DFT results

With DFT (PBEsol), we obtain for Ta$_{2}$O$_{5}$ (tantalum oxide) (Cmmm, No. 65) (ε$_{biax}$ = -3.6% in the (001) plane) an energy relative to the unstrained cell of 76.73 meV/atom and a mean in-plane stress, positive in tension of -26.66 GPa.

With r2SCAN meta-GGA, we obtain for In$_{3}$SbP$_{2}$ (I-4m2, No. 119) (ε$_{biax}$ = -1% in the (110) plane) an energy relative to the unstrained cell of 1.495 meV/atom and a mean in-plane stress, positive in tension of -0.843 GPa.

With PET-OMAD-S (machine-learned potential), we obtain for cubic TiBaO$_{3}$ (uniaxial strain ∥ [111]: -1.5%) an energy relative to the unstrained cell of 2.676 meV/atom and a uniaxial stress, positive in tension of -4.615 GPa.

Calculations on Ti4VCN4 (Immm) (-1% biaxial strain in the (001) plane) with PET-OMAD-S (machine-learned potential) yield an energy relative to the unstrained cell of 3.248 meV/atom and a mean in-plane stress, positive in tension of -5.660 GPa.

With DFT (PBEsol), we obtain for a sheet of BiSbSe3 (-2% biaxial strain in its plane) an energy relative to the unstrained cell of 7.024 meV/atom and a mean in-plane stress, positive in tension of -1.938 N/m.

With r2SCAN meta-GGA, we obtain for rutile SnO$_{2}$ (P4$_{2}$/mnm, No. 136) (+2% biaxial (110) strain at constant perpendicular cell length) an energy relative to the unstrained cell of 16.45 meV/atom and a mean in-plane stress, positive in tension of 10.35 GPa.

Calculations on ordered Na$_{0.5}$Li$_{0.5}$Cl (P4/mmm, No. 123) (ε$_{biax}$ = -3% in the (001) plane) with PET-MAD-S 1.6 (machine-learned potential) yield an energy relative to the unstrained cell of 8.836 meV/atom and a mean in-plane stress, positive in tension of -2.601 GPa.

With GFN1-xTB (tight binding), we obtain for CoNi3Si8 (R-3m) (-2% uniaxial strain along [100]) an energy relative to the unstrained cell of 1.251 meV/atom and a uniaxial stress, positive in tension of -1.477 GPa.

With DFT (PBEsol), we obtain for ordered HgSe$_{0.25}$Te$_{0.5}$S$_{0.25}$ (Aem2, No. 39) (ε$_{biax}$ = -2.25% in the (001) plane) an energy relative to the unstrained cell of 3.828 meV/atom and a mean in-plane stress, positive in tension of -0.889 GPa.

With bond-order (force field), we obtain for ordered Cd$_{0.8}$Zn$_{0.2}$Te (Imm2, No. 44) (ε$_{biax}$ = -2% in the (001) plane) an energy relative to the unstrained cell of 4.460 meV/atom and a mean in-plane stress, positive in tension of -1.099 GPa.

With DFT (PBE), we obtain for NiPt intermetallic (R-3m, No. 166) (ε$_{biax}$ = +1% in the (0001) plane) (remark: doubtful) an energy relative to the unstrained cell of 3.331 meV/atom.

With PET-MAD-S 1.6 (machine-learned potential), we obtain for an ultrathin sheet of ordered Hf$_{0.5}$Zr$_{0.5}$Se$_{2}$ (uniaxial strain ε$_{xx}$ = +1%, x ∥ shortest lattice vector) an energy relative to the unstrained cell of 0.774 meV/atom and a uniaxial stress, positive in tension of 0.612 N/m.

With SevenNet-l3i5 (machine-learned potential), we obtain for In2AsSb (P3m1) (+3% biaxial strain in the (0001) plane, other dimensions held) an energy relative to the unstrained cell of 16.92 meV/atom and a mean in-plane stress, positive in tension of 2.575 GPa.

Calculations on FeNbO$_{4}$ (iron niobium oxide) (Cmmm, No. 65) (ε$_{biax}$ = +2% in the (001) plane) with CHGNet 0.3.0 (machine-learned potential) (remark: not the ground state) yield an energy relative to the unstrained cell of 7.643 meV/atom and a mean in-plane stress, positive in tension of 5.209 GPa.

With DFT (PBE), we obtain for galena (PbS) (Fm-3m, No. 225) (ε$_{biax}$ = +2.25% in the (001) plane) an energy relative to the unstrained cell of 10.30 meV/atom and a mean in-plane stress, positive in tension of 2.667 GPa.

Calculations on orthorhombic AuTe2I (Pmma, #51) ((001)-plane biaxial strain: +2.4%, cell clamped out of plane) with DFT (PBE) yield an energy relative to the unstrained cell of 8.720 meV/atom and a mean in-plane stress, positive in tension of 1.659 GPa.

Calculations on Tl2CdGeTe4 (I-42m) (-1% uniaxial strain along [001]) with DFT (PBE) yield an energy relative to the unstrained cell of 0.452 meV/atom and a uniaxial stress, positive in tension of -0.423 GPa.

With PBE+D3(BJ), we obtain for WMoS2Se2 (P3m1) (+3% biaxial strain in the (0001) plane) an energy relative to the unstrained cell of 24.93 meV/atom and a mean in-plane stress, positive in tension of 6.946 GPa.

With DFT (PBEsol), we obtain for LiAg$_{2}$Cl$_{2}$Br (P3m1, No. 156) (ε$_{biax}$ = +3% in the (0001) plane) an energy relative to the unstrained cell of 4.051 meV/atom and a mean in-plane stress, positive in tension of 1.113 GPa.

With PET-OMat-S (machine-learned potential), we obtain for ordered Sn$_{0.5}$GeSi$_{1.5}$N$_{4}$ (C2/m, No. 12) (uniaxial strain ∥ [100]: +1.2%) an energy relative to the unstrained cell of 2.042 meV/atom and a uniaxial stress, positive in tension of 5.344 GPa.

Calculations on zincblende CdTe (F-43m, No. 216) (uniaxial strain ∥ [111]: +1%) with r2SCAN+D3(BJ) yield an energy relative to the unstrained cell of 0.496 meV/atom and a uniaxial stress, positive in tension of 0.533 GPa.

Calculations on NaY$_{2}$FeO$_{6}$ (sodium yttrium iron oxide) (R-3, No. 148) (uniaxial strain ∥ [0001]: -1.5%) with PET-OMat-S (machine-learned potential) yield an energy relative to the unstrained cell of 1.122 meV/atom and a uniaxial stress, positive in tension of -1.977 GPa.

Calculations on ordered In$_{0.125}$Ga$_{0.75}$Al$_{0.125}$N (Pm, No. 6) (ε$_{biax}$ = -1% in the (010) plane) with r2SCAN meta-GGA yield an energy relative to the unstrained cell of 2.811 meV/atom and a mean in-plane stress, positive in tension of -3.864 GPa.

With MACE-MPA-0 (machine-learned potential), we obtain for SrSnS3 (Pnma) (+3% uniaxial strain along [100]) an energy relative to the unstrained cell of 1.607 meV/atom and a uniaxial stress, positive in tension of 0.787 GPa.